Computed values

PBEsol ΔSCF on r2SCAN+rVV10 geometries run on silylated SiO2 (α-cristobalite, (101) face) with 2.4 –OSi(CH₃)₃ and 2.4 residual OH per nm², C atom (in a molecule with no bond to the surface; bonded to 3 H and N; C-N 1.45 Å; one of 7 alike) of intact adsorbed Sn(NMe2)4, surface coverage 0.61 nm⁻² (remark: not checked against measurements; one of several forms of this termination; at best metastable, as a reacted form is lower) finished: core-level C 1s binding-energy shift (relative to C bonded to 3 H and N in gaseous Sn(NMe2)4) = -0.55 eV
r2SCAN ΔSCF on r2SCAN+rVV10 geometries run on hydroxylated m-HfO2(-111) with terminal and bridging OH coverages of 2.3 and 2.3 nm⁻², C atom (in C2CoNO3; bonded to O and Co; one of 2 alike) of the adsorbed product of the step Co(CO)3(NO) → Co(CO)2(NO)* + CO, surface coverage 0.76 nm⁻² (remark: not checked against measurements; the product may have lower forms; less sure, as electrons probably drifted into a level that the hole pulls down) finished: core-level C 1s binding-energy shift (relative to C bonded to O and Co in gaseous Co(CO)3(NO)) = -1.83 eV, final-state (screening) part of the C 1s shift (relative to C bonded to O and Co in gaseous Co(CO)3(NO)) = -1.27 eV